r²SCAN predicts that the 197Au Mössbauer spectrum of RuRh2Au (space group P4/mmm) has a quadrupole splitting ΔEQ of Au of 0.73 mm/s, a principal EFG component Vzz at the Au site of 6.89 ×10²¹ V/m² and a η of the EFG at Au of 0.00.
r2SCAN+rVV10 predicts that the 197Au Mössbauer effect in Fr₂AuCl₅ (space group I4mm, #107) has a quadrupole splitting ΔEQ of Au of -1.09 mm/s, a principal EFG component Vzz at the Au site of -10.3 ×10²¹ V/m² and a η of the EFG at Au of 0.00.